DFT results

Nb1 Ni2 (Immm) by vdW-DF-C09 → enthalpy of formation -0.26 eV/atom
Co1 Ni1 Pt1 Si3 (R3m) by DFT-PBEsol → density of electronic states g(E) within roughly 0.2 eV on either side of the Fermi level 0.516 states/eV per atom, Hill shear modulus 40.27 GPa, Young's modulus (Voigt–Reuss–Hill average) 112.7 GPa, elastic modulus C11 234.8 GPa, elastic modulus C12 157.9 GPa, elastic modulus C13 164.1 GPa